Compound  Symmetry  Method  Remark  net spin moment [Bohr magnetons per atom]
ScIr6Cu  Fm-3m  DFT (r2SCAN)  the magnetic order is undecided  0.19
Cs4SnS3H6Se3  R3c, no. 161  hybrid DFT (HSE06)  -  0.00
LiTlBa2Mg4Cr2O8(PO4)4  R3  r2SCAN+rVV10  -  0.00
CdSiAsP  I212121, no. 24  r2SCAN+rVV10  -  0.00
W3B4  P-4m2, no. 115  DFT (r2SCAN)  -  0.00
GaNi2Co3  C2/m, no. 12  DFT (r2SCAN)  -  0.99
TiAlO3F  P42/m, no. 84  DFT (r2SCAN)  -  0.00
In3Cu4Zr4Ge  P-43m, no. 215  DFT (r2SCAN)  -  0.00
Sn5Ni25CsTe10  P4/m, no. 83  r2SCAN+rVV10  -  0.00
TiBeK2O4  Pca21, no. 29  r2SCAN+rVV10  -  0.00
MgHgCdZnTe4  I-4  HSE06+D3  -  0.00
Ni2GeO4  Fd-3m, no. 227  r2SCAN+U+rVV10  -  0.00
PbF2  P42/mnm, no. 136  hybrid DFT (HSE06)  -  0.00
Ba2C7O  C2/m, no. 12  DFT (r2SCAN)  -  0.00
Ga4ZnCuNbTi  P4/mmm, no. 123  DFT (r2SCAN)  -  0.00
Sn2BeMgAs4  I-4, no. 82  r2SCAN+rVV10  -  0.00
NiCu2Te2  P21/m, no. 11  DFT (r2SCAN)  -  0.00
GaAg3Pt3  P-6m2, no. 187  DFT (r2SCAN)  -  0.00
Nb4ScSe8  P63/mmc, no. 194  r2SCAN+rVV10  the magnetic order is undecided  0.03
Bi7Pa3Y4  C2/m, no. 12  DFT (r2SCAN)  -  0.00
HfSn2  P6222  DFT (r2SCAN)  -  0.00
WTaY3La2O12  C2, no. 5  DFT (r2SCAN)  -  0.00
SnSrK2O4  I-4, no. 82  hybrid DFT (HSE06)  -  0.00
YTlSe2  P-3m1, no. 164  HSE06+D3  -  0.00
PdErSb  P63mc, no. 186  DFT (r2SCAN)  4f moments left out  0.00
Ti4C3Sb2  P-3m1, no. 164  DFT (r2SCAN)  -  0.00
Ag2Si2O5  Pbcm  DFT (r2SCAN)  -  0.00
WTl2O4  C2, no. 5  DFT (r2SCAN)  -  0.00
NbAlMg2O6  R3, no. 146  DFT (r2SCAN)  -  0.00
Ti5Na2O10  P2/m, no. 10  DFT (r2SCAN)  -  0.00
TaPaC2  Pnma, no. 62  DFT (r2SCAN)  -  0.00
BTe  C2/m, no. 12  hybrid DFT (HSE06)  -  0.00